Computed values

| Compound | Method | Remark | Thermodynamic energy threshold E_thr at 0 K [eV] |
|---|---|---|---|
| gas-phase dissociative electron attachment e⁻ + ZnMeCl → ZnMe⁻ + Cl | B2GP-PLYP-D3(BJ)//ωB97X-D3(BJ) | not checked against measurements | 3.85 |
| the gas-phase ion-pair formation e⁻ + TaCl3I → TaCl2I⁺ + Cl⁻ + e⁻ | r2SCAN-D4//ωB97X-D3(BJ) | not checked against measurements | 8.19 |
| gas-phase dissociative electron attachment e⁻ + WO(OMe)2 → W(OMe)2 + O⁻ | ωB97M-V//ωB97X-D3(BJ) | not checked against measurements; a ground state's spin is unsure | 5.75 |
| gas-phase dissociative electron attachment e⁻ + SnH3(OMe) → SnH2(OMe)⁻ + H | ωB97M-V//ωB97X-D3(BJ) | not checked against measurements | 0.94 |